Calculated properties

When Ta3Mo5 (Im-3m, No. 229) is calculated with HSE06, the calculated bandgap energy is 0.00 eV.
When a film, in (010) orientation, of Al2Cu (about 8 Å thick ({110} on the underlying cubic axes), with Ru for the outermost Cu) is calculated with MS-B86bl, the calculated bandgap energy is 0.00 eV.
When InGa3Al4SbAs7 (P1, No. 1) is calculated with HSE06, the calculated bandgap energy is 1.24 eV.
We ran r2SCAN-L on Zr4NiGa (P4/mcc) and found that its calculated bandgap energy is 0.00 eV.
We ran r2SCAN on Zn2Hg3S2Te3 (Cm, No. 8) and found that its calculated bandgap energy is 0.00 eV.
We ran PBEsol on MnFeCo6Ga4 (I4/mmm) and found that its calculated bandgap energy is 0.00 eV.
We ran HSE06 on TlKS (Pnma) and found that its calculated bandgap energy is 1.96 eV.
When a LaPdIn(10-10) slab (P-62m, No. 189) (6.6 Å film) is calculated with HSE06, the calculated bandgap energy is 0.00 eV.
When a ScHfSn(1 0 0) slab (P4/nmm, No. 129) (6.3 Å film) is calculated with PBEsol, the calculated bandgap energy is 0.00 eV.
We ran HSE06 on In3Ga2P3Sb2 (F222, No. 22) and found that its calculated bandgap energy is 0.61 eV.
When the (11-20) surface plane of AgCl (silver chloride) (R3m, No. 160) (6.3 Å film) is calculated with HISS, the calculated bandgap energy is 3.83 eV. Measurements on bulk AgCl (NaCl structure, Fm-3m) find a band gap of 3.25 eV (indirect, at low temperature).
When AgSbSe (Pnma, No. 62) is calculated with HSE06, the calculated bandgap energy is 0.64 eV.
When a film, in (100) orientation, of PdAu (about 9 Å thick ({0001} on the underlying hexagonal axes), with Cu for the outermost Au) is calculated with HSE06, the calculated bandgap energy is 0.00 eV.
We ran HSE06 on a HgIn4As4Se(11-20) slab (R3m, No. 160) (8.6 Å film) and found that its calculated bandgap energy is 1.51 eV.
When Fr2Li2ZnHgSe4 (C222, No. 21) is calculated with HSE06, the calculated bandgap energy is 2.10 eV.
When a Zn2NI(1 0 0) slab (Pnma, No. 62) (9.5 Å film) is calculated with PBEsol, the calculated bandgap energy is 1.40 eV.
When a TlFeBr4(0 0 1) slab (Pnna, No. 52) (15.2 Å film) is calculated with HSE06 (remark: not the ground state), the calculated bandgap energy is 2.90 eV.
When CdHgSSe (P3m1, No. 156) is calculated with BEEF-vdW, the calculated bandgap energy is 0.00 eV.
When the (001) surface of La2NiS (Cmcm) (4.1 Å film) is calculated with HSE06, the calculated bandgap energy is 0.00 eV.
We ran r2SCAN-L on Ba3CoC4 (P-1, No. 2) and found that its calculated bandgap energy is 0.00 eV.
We ran HISS on HfTaGe (I4/mmm, No. 139) and found that its calculated bandgap energy is 0.00 eV.
We ran PBEsol on a film, in (100) orientation, of Sc2Pt5Zn (about 8 Å thick (on the ordered crystal's own axes), with Rh for the outermost Pt) and found that its calculated bandgap energy is 0.00 eV.
When an Y2ZnIn(1 1 0) slab (P4/mmm, No. 123) (7.6 Å film) is calculated with EV93, the calculated bandgap energy is 0.00 eV.
When Ba2Ca2ZnCd (Pm) is calculated with vdW-DF-C09, the calculated bandgap energy is 0.00 eV.
We ran SOGGA on the (010) surface of LaCrSe3 (Pnma) (3.9 Å film) and found that its calculated bandgap energy is 0.00 eV.
When a nanosheet of Sc2CF2 (R-3m, No. 166) (1 layer) is calculated with rev-vdW-DF2, the calculated bandgap energy is 1.02 eV.
We ran r2SCAN+rVV10 on a Ti2Au(0 0 1) slab (I4/mmm, No. 139) (11.1 Å film) and found that its calculated bandgap energy is 0.00 eV.
We ran HISS on a film, in (100) orientation, of LaAg2Zn2 (about 8 Å thick (on the ordered crystal's own axes), with Cu for the outermost Ag) and found that its calculated bandgap energy is 0.00 eV.
We ran HSE06 on a MgRhIn2(0 0 1) slab (Cmcm, No. 63) (16.8 Å film) and found that its calculated bandgap energy is 0.00 eV.
When Ba2CuSi2O7 (P-421m, No. 113) is calculated with r2SCAN0, the calculated bandgap energy is 5.24 eV.
We ran HSE06 on IrCo4 (I4/mmm) and found that its calculated bandgap energy is 0.00 eV.
When a Mg5In(1 0 0) slab (Amm2, No. 38) (6.5 Å film) is calculated with HSE03, the calculated bandgap energy is 0.00 eV.